Simulation summary

compound  symmetry  system  theory  remark  result  expt.
monoclinic Sc$_{3}$Au$_{2}$AlZn$_{3}$  Cm  -  r2SCAN-L  doubtful: it includes the strain energy of another functional's geometry  formation enthalpy -0.5 eV per atom  -
monoclinic K$_{2}$ScSbTe$_{4}$  P2/m  -  HSE06  -  calculated band gap 1.7 eV  -
trigonal CaMg$_{2}$S$_{3}$  P-3m1  -  revTPSS  -  hole conductivity effective mass (directional harmonic mean) 0.531 m_e  -
rhombohedral Zr$_{6}$ON$_{3}$  R3  -  MACE-MPA-0 (machine-learned potential)  -  G$_{VRH}$ 94.58 GPa; Hill-averaged Young's modulus 244.2 GPa; highest phonon frequency at q = 0 for the cell used in the calculation 513.6 cm⁻¹; ΔE$_{mix}$ vs. R-3c Zr$_{3}$O$_{2}$ and R-3c Zr$_{3}$N$_{2}$ 9.278 meV atom⁻¹; isotropic Poisson ratio (VRH) 0.291; polycrystalline longitudinal sound velocity 6.838 km s⁻¹  -
orthorhombic P  Amm2  neutral H in an interstitial position, simulation box of 24 atoms  HSE06+D3(BJ)  -  calculated largest eigenvalue gap in the neighborhood of the Fermi level 1.071 eV; calculated occupied-unoccupied gap 0.000 eV  undoped P (bulk phosphorene (black phosphorus)): band gap 0.3 eV (298 K, bulk)
rhombohedral ordered CoGe$_{0.5}$Si$_{0.5}$  R3  neutral Co vacancy (site 3 of 4), simulation box of 32 atoms  HSE06  -  calculated occupied-unoccupied gap 0.000 eV  -
Al6CoCu2Rh  P3m1  (11-20) facet, slab thickness = 6.1 Å  PET-OMat-S (machine-learned potential)  -  surface formation energy 1.4 J m⁻²  -
orthorhombic Hf$_{4}$NbMoC$_{6}$  Amm2  -  optB88-vdW  -  density of states N(E) averaged over approximately E$_{F}$ ± 0.4 eV 0.434 states/eV per atom  -